We ran optB86b-vdW on r²SCAN geometries on Co_Ta in Ta4N5 (I4/m, No. 87) (Δμ_i ≤ 0 and vacancy E_f ≥ 0 as the only bounds on the rich limits, no limits from other compounds) (remark: not checked against measurements) and found that its E_sol(Co), Ta-rich, μ_Co = E_bulk(Co) is 3.31 eV and its E_sol(Co), N-rich, μ_Co = E_bulk(Co) is 0.76 eV.
When ring opening of adsorbed cyclo[CCCHCHCHCH] to CCHCHCHCHC* on Rh(111) is calculated with harmonic transition-state theory on rev-vdW-DF2 (remark: this method missed its lab check on barriers; the barrier may be too low, as DFT didn't follow the whole path), the log10 of the forward rate coefficient in s⁻¹ at 200 °C is 5.6, the log10 of the forward rate coefficient in s⁻¹ at 300 °C is 6.9, the log10 of the forward rate coefficient in s⁻¹ at 400 °C is 7.9 and the log₁₀ of the backward rate constant k_b (s⁻¹) at 300 °C is 2.7.
We ran RPBE-D3//r²SCAN+rVV10 on GaCl3 on Si0.5Ge0.5(100)-(2×1):H, one H on every dimer atom (coverage 0.82 per nm², reacted: its Ga on 1 Ge, 1 of its Cl on 1 Si, inserted into a surface bond, and in the surface 1 Ge-Si bond opened) (remark: not checked against measurements; one random arrangement of the alloy; counts from the monomer, though the vapour can be largely dimers; other products may be lower) and found that its reactive adsorption energy from the gas (negative if exothermic) is -0.87 eV.
We ran harmonic transition-state theory on optB88-vdW//rev-vdW-DF2 on the reaction NH* + O* → OH* + N* on Si-terminated ZrSi2(021) (axes c < a < b) (remark: the same calculation in rev-vdW-DF2 missed its lab check on barriers) and found that its log10 of the forward rate constant in s⁻¹ at 200 °C, per site at unit coverages is 0.5, its log10 of the forward rate constant in s⁻¹ at 300 °C, per site at unit coverages is 2.7, its log10 of the forward rate constant in s⁻¹ at 400 °C, per site at unit coverages is 4.2 and its log₁₀(k_−1/s⁻¹), reverse step, per site with θ = 1 for each reacting adsorbate, T = 300 °C is 8.8.
We ran DFT-r2SCAN on the (11-23)[1-100] symmetric tilt grain boundary in AlB2-type TiB2 (remark: not checked against measurements) and found that its W_sep (work of separation) is 4.36 J/m².
We ran rev-vdW-DF2 on the reaction CH3NH2* → CH3NH* + H* on Ni(111) (remark: not checked against measurements) and found that its reaction energy at infinite separation of the adsorbed species is 0.04 eV.
When a free-standing 0.57 nm thick (110) film of CuAl2 (I4/mcm) (5 atomic layers, both faces Al-terminated and cut 1.35 Å above the next Al layer, 300 K, current along [1-1-1]) is calculated with DFT-r2SCAN (remark: not checked against measurements), the conductance per unit width in the ballistic limit (Fermi energy shifted by -0.2 eV) is 6.76 G₀/nm, the conductance per unit width in the ballistic limit (Fermi energy shifted by -0.1 eV) is 6.80 G₀/nm, the conductance per unit width in the ballistic limit (Fermi energy shifted by +0.1 eV) is 6.95 G₀/nm and the conductance per unit width in the ballistic limit (Fermi energy shifted by +0.2 eV) is 6.35 G₀/nm.
We ran r²SCAN-D4//ωB97X-D3(BJ) on the electron-impact fragmentation of SnF(NH2) gas into the positive ion SnF⁺ and the negative ion NH2⁻ (remark: not checked against measurements) and found that its thermochemical threshold at 0 K is 10.04 eV.